Calculations on Co3Ni2PdPt6 (P-1) with PBEsol yield an average bond length from Pd to its 12 closest atoms of 2.688 Å.

With r²SCAN, we obtain for AuCu2PdPt (Cm) an average bond length from Pd to its 12 closest atoms of 2.726 Å and an average bond length from Pt to its 12 closest atoms of 2.725 Å.